Task: estimate the DFT-PBEsol result for Rb3TeF (space group Pm-3m) (remark: without LO-TO splitting).
Answer: top optical phonon 188 cm⁻¹

Q: What does hybrid DFT (HSE06) give for KCl2 (space group C2/m) (remark: without LO-TO splitting)?
A: The top optical phonon is 461 cm⁻¹.

Task: estimate the DFT-PBEsol result for Ta3Mo2 (space group I4/mmm) (remark: without LO-TO splitting).
Answer: top optical phonon 234 cm⁻¹

Task: estimate the PET-OMat-S (machine-learned potential) result for BaNi2Si (space group Pmmn) (remark: without LO-TO splitting).
Answer: top optical phonon 379 cm⁻¹